{"formula": "TiN", "sg": "Fm-3m, No. 225", "case": "(7 11 9)-oriented surface, unreconstructed (111)-vicinal surface (N termination), PBEsol lowest-energy edge at midway μ, N least coordinated with 3 neighbours, 1 fewer N per period than bulk and terraces", "xc": "r2SCAN+rVV10 on rescaled PBEsol geometries", "remark": "not checked against measurements", "work function φ [eV]": 5.7}
{"formula": "Ni(243) surface", "sg": "Fm-3m, No. 225", "case": "stepped surface with (111) terraces, unreconstructed", "xc": "RPBE on rescaled PBEsol geometries", "remark": "not checked against measurements", "work function φ [eV]": 4.5, "experiment": "Ni (A1 (fcc), Fm-3m): work function 5.01 eV (photoelectric emission)"}
{"formula": "Al(111) with Pd in a quarter of its top layer", "xc": "RPBE", "remark": "the added element's arrangement is assumed", "work function φ [eV]": 4.0}
{"formula": "Rh", "sg": "Fm-3m, No. 225", "case": "(13 11 -1)-oriented surface, stepped surface with (110) terraces, unreconstructed", "xc": "r2SCAN+rVV10 on rescaled PBEsol geometries", "remark": "not checked against measurements; run without spin, though a magnetic state lies lower", "work function φ [eV]": 4.6}